Calculated properties

Within MACE-MPA-0 (machine-learned potential), rhombohedral Hf1 N8 Si5 (R-3m, #166) is found to have a shear modulus (Hill average) of 203.3 GPa, a Young's modulus (Hill average) of 485.2 GPa, an elastic constant C11 of 565.4 GPa, an elastic constant C12 of 135.4 GPa, an elastic constant C13 of 105.7 GPa and an elastic constant C33 of 549.0 GPa.